First-principles data

r2SCAN predicts that GaZnLa (Ima2, No. 46) has a density of 6.730 g/cm³, a mean distance to the nearest neighbour of 2.794 Å, a lattice constant a of 4.635 Å, a lattice constant b of 7.593 Å, a lattice constant c of 7.684 Å and a mean distance from the Ga site to its 4 nearest neighbours of 2.746 Å.
PBEsol predicts that Pt3Ir (P4/mmm, No. 123) has a mean Fermi velocity of 3.403 10⁵ m/s, a shear modulus (Hill average) of 96.94 GPa, a Young's modulus (Hill average) of 263.4 GPa, an elastic constant C11 of 431.1 GPa, an elastic constant C12 of 238.5 GPa and an elastic constant C13 of 262.8 GPa.
PBEsol gives Sc5YN6 (P-3m1, No. 164) a bulk modulus of 204 GPa.
PBEsol predicts that In2ZnTi (P4/mmm, No. 123) has a volume of 18 Å³ per atom.